First-principles data

* GdNiAl4Ge2 (R-3m, rhombohedral): optPBE-vdW calculated band-gap energy 0.00 eV
* AuTaCl6 (R-3): DFT (r2SCAN) ρ_calc 4.976 g cm⁻³, average nearest-neighbor distance ⟨dNN⟩ 2.408 angstrom, lattice constant a 6.280 angstrom, c 17.31 angstrom, average distance from the Cl site to its first coordination shell 2.364 angstrom
* GeH3Cl (Cmc21, orthorhombic), in the SiH3Cl lattice: HSE06+D3 calculated minimum direct band gap 6.258 eV
* CoAuCu4Sn6 (P-3m1), at 20 GPa: M06-SX DOS within ~0.4 eV of EF 0.226 states/eV per atom
* Cr2Mn4Al3 (P-3m1): SCAN (remark: doubtful: it includes the strain energy of another functional's geometry) formation energy from the elements -0.04 eV atom⁻¹
* CO2 (Pbcn, orthorhombic), at 1 GPa: HISS (remark: doubtful) directional harmonic mean hole mass ⟨1/mh*⟩⁻¹ 2.755 m_e
* WCo4NiSi9 (R3m, rhombohedral), under uniaxial strain of -3.6% in the [1-100] direction: DFT (r2SCAN) mean transverse strain ε_trans 1.120 %
* Ag2HgSnTe4 (Amm2, orthorhombic): DFT (r2SCAN) DOS within ~0.4 eV of EF 0.297 states/eV per atom, relative energy E_rel (reference: I-42m ordering) 40.92 meV per atom
* Cs5HF4 (C2/m, monoclinic): DFT (r2SCAN) lattice constant a 14.24 angstrom, unit-cell parameter b 4.287 angstrom, c 10.53 angstrom, ρ_calc 4.405 g cm⁻³, average nearest-neighbor distance ⟨dNN⟩ 3.014 angstrom, interaxial angle β in the conventional cell 119.6 degrees
* PdNb2S6 (C2/m): rVV10 volume per atom 20.0 Å³/atom
* C14H12N2S4 (P-1, triclinic), at 2 GPa: r2SCAN+D3(BJ) volume per atom 9.9 Å³/atom
* CCl2OS (P21/c, monoclinic): rVV10 formation energy from the elements -0.57 eV atom⁻¹
* Ti2MoCo (Fm-3m, cubic): DFT (r2SCAN) volume per atom 14.2 Å³/atom
* PbAu2SiSe4 (I222, orthorhombic), in the BaAu2SiSe4 lattice: DFT (r2SCAN) directional harmonic mean hole mass ⟨1/mh*⟩⁻¹ 0.572 m_e
* EuNiSn3 (I4mm, tetragonal), (001)-plane biaxial strain: -1.6%: DFT-PBEsol relative change in the (001) interplanar spacing 1.501 %
* ZrV3Co4Ge4 (Pm, monoclinic): MACE-MPA-0 (machine-learned potential) volume per atom 13.7 Å³/atom
* MnFe4Al3 (P4/mmm, tetragonal): DFT-PBEsol single-crystal elastic constant C44 161.9 GPa, largest local magnetic moment (spin contribution) 1.776 μ_B, Poisson's ratio from the Hill-averaged bulk and shear moduli 0.261, polycrystalline longitudinal elastic wave velocity vl 7.415 km s⁻¹, polycrystalline shear wave velocity 4.216 km s⁻¹, elastic Debye temperature θD 623.9 K
* VNi6Si (P4/mmm, tetragonal): optB88-vdW DOS within ~0.2 eV of EF 0.755 states/eV per atom
* Mg4ZnTe5 (R-3m): PET-MAD-S 1.6 (machine-learned potential) formation energy from the elements -0.83 eV atom⁻¹
* Cu2NbVO6 (R3, rhombohedral), under uniaxial strain of -4.5% in the [0001] direction: mBJ (remark: doubtful) electron effective mass 2.55 m_e
* UCoGa (P-62m): DFT (r2SCAN) (remark: doubtful) DOS within ~0.2 eV of EF 0.725 states/eV per atom, DOS spin polarization near EF 9.65 %, VRH shear modulus G 52.45 GPa, E_VRH 137.7 GPa, single-crystal elastic constant C11 165.0 GPa, single-crystal elastic constant C12 86.02 GPa
* La5CoSn (P4/mmm), -2.4% biaxial strain in the (001) plane: DFT (LDA) volume per atom 26.5 Å³/atom
* ordered CaMgSi0.5Ge0.5 (Pmn21, orthorhombic): DFT-PBEsol relative energy E_rel (reference: Pmc21 ordering) 0.094 meV per atom
* TaMoIr2Co4 (Amm2): AM05 DOS within ~0.2 eV of EF 0.826 states/eV per atom, DOS spin polarization near EF 5.78 %, largest local magnetic moment (spin contribution) 0.334 μ_B